Calculated properties

MgTaRuIr (space group F-43m), (110) surface, 15.4 Å film by DFT-r2SCAN → γ_surf 2.67 J m-2
naquite (FeSi) by DFT-HSE06 → calculated Eg 1.49 eV; vs measured: band gap 0.06 eV (cubic, approximate, below 100 K; gap closes at higher temperature)
ZrTaCSn (space group P-3m1), (10-10) surface, 11.4-Å-thick slab by vdW-DF-C09 → D(E) averaged from about 0.2 eV below to about 0.2 eV above EF 0.639 states/eV per atom
TaRhP (space group P31m), neutral Rh-on-P antisite defect (9-fold site), 27-atom supercell, elemental reference states by DFT-PBEsol → ΔEf 2.05 eV